blue gold (AuIn2) | HSE06+D3 | Debye temperature: 192 K [expt.: Debye temperature = 187 K]